diffusion Monte Carlo on cohesion (with LDA's fixed nodes) gives Al5LiS8 (F-43m) a cohesive energy by diffusion Monte Carlo of 4.39 eV per atom.
diffusion Monte Carlo on cohesion (with LDA's fixed nodes) predicts that BaMg2Sb2 (P-3m1) has a cohesive energy by diffusion Monte Carlo of 2.96 eV per atom.
diffusion Monte Carlo on cohesion (with LDA's fixed nodes) gives CaSi7N10 (Pc) a cohesive energy by diffusion Monte Carlo of 5.91 eV per atom.
diffusion Monte Carlo on cohesion (with LDA's fixed nodes) predicts that ZrNBr (R-3m) has a cohesive energy by diffusion Monte Carlo of 5.986 eV per atom.
diffusion Monte Carlo on cohesion (with LDA's fixed nodes) predicts that calcium peroxide (I4/mmm) has a cohesive energy by diffusion Monte Carlo of 4.46 eV per atom.
diffusion Monte Carlo on cohesion (with LDA's fixed nodes) predicts that Ba4NaB3N6 (Im-3m) has a cohesive energy by diffusion Monte Carlo of 5.10 eV per atom.
diffusion Monte Carlo on cohesion (with LDA's fixed nodes) gives CaNaP (P-62m) a cohesive energy by diffusion Monte Carlo of 3.04 eV per atom.
diffusion Monte Carlo on cohesion (with LDA's fixed nodes) predicts that paraelectric SbSI (Pnma) has a cohesive energy by diffusion Monte Carlo of 2.631 eV per atom.
diffusion Monte Carlo on cohesion (with LDA's fixed nodes) predicts that Li2SiSe3 (Cmc2_1) has a cohesive energy by diffusion Monte Carlo of 3.65 eV per atom.
diffusion Monte Carlo on cohesion (with LDA's fixed nodes) predicts that tricalcium aluminate (I4/mmm) has a cohesive energy by diffusion Monte Carlo of 5.93 eV per atom.
In experiments on Na2Te (Fm-3m), the cohesive energy is 2.52 eV per atom (heats of formation). diffusion Monte Carlo on cohesion (with LDA's fixed nodes) predicts that Na2Te (Fm-3m) has a cohesive energy by diffusion Monte Carlo of 2.69 eV per atom.
In experiments on MgAl2O4 (Fd-3m), the cohesive energy is 6.101 eV per atom. diffusion Monte Carlo on cohesion (with LDA's fixed nodes) predicts that CaTi2O4-type magnesium aluminate has a cohesive energy by diffusion Monte Carlo of 6.05 eV per atom.
diffusion Monte Carlo on cohesion (with LDA's fixed nodes) predicts that Be2MgSe3 (Cc) has a cohesive energy by diffusion Monte Carlo of 3.78 eV per atom.
diffusion Monte Carlo on cohesion (with LDA's fixed nodes) gives monoclinic scandium oxyfluoride (P2_1/c) a cohesive energy by diffusion Monte Carlo of 6.54 eV per atom.
diffusion Monte Carlo on cohesion (with LDA's fixed nodes) predicts that BaSiTeO6 (P312) has a cohesive energy by diffusion Monte Carlo of 5.10 eV per atom.
diffusion Monte Carlo on cohesion (with LDA's fixed nodes) predicts that Cs2B12I12 (R-3) has a cohesive energy by diffusion Monte Carlo of 3.96 eV per atom.
diffusion Monte Carlo on cohesion (with LDA's fixed nodes) predicts that YAP (yttrium orthoaluminate) has a cohesive energy by diffusion Monte Carlo of 6.89 eV per atom.
diffusion Monte Carlo on cohesion (with LDA's fixed nodes) gives Li4CaB2O6 (Pnnm) a cohesive energy by diffusion Monte Carlo of 5.53 eV per atom.
diffusion Monte Carlo on cohesion (with LDA's fixed nodes) predicts that calcium phosphide (P-3m1) has a cohesive energy by diffusion Monte Carlo of 3.71 eV per atom.
diffusion Monte Carlo on cohesion (with LDA's fixed nodes) predicts that Al2SrAs2O7 (R32) has a cohesive energy by diffusion Monte Carlo of 5.38 eV per atom.
diffusion Monte Carlo on cohesion (with LDA's fixed nodes) predicts that SrLi2Cl4 (I-4) has a cohesive energy by diffusion Monte Carlo of 3.854 eV per atom.
diffusion Monte Carlo on cohesion (with LDA's fixed nodes) gives Mg2K3Cl7 (I4/mmm) a cohesive energy by diffusion Monte Carlo of 3.54 eV per atom.
diffusion Monte Carlo on cohesion (with LDA's fixed nodes) predicts that Li2CaSiS4 (I-42m) has a cohesive energy by diffusion Monte Carlo of 4.22 eV per atom.
diffusion Monte Carlo on cohesion (with LDA's fixed nodes) predicts that ordered BeSiAs0.5P1.5 (C2) has a cohesive energy by diffusion Monte Carlo of 4.06 eV per atom.